Simulation summary

compound; system; method; remark; result
aluminum nitride (AlN); boron incorporated on the aluminum sublattice adjacent to a nitrogen-site vacancy, lowest-energy structure taken separately for each charge; HSE06; "a charge isn't stable at this strain; not checked against measurements"; thermodynamic transition level ε(+1/0) relative to the valence band maximum under +2% biaxial strain in the (001) plane 4.468 eV
gas-phase reaction Ru(CO)4(N2) → Ru(CO)4 + N2; -; PBE0-D3(BJ); this method missed its lab check; "BDE at 298 K 40.0 kJ mol⁻¹; molar reaction entropy Δ_rS_m at 298 K and 1 bar 148 J/(mol K)"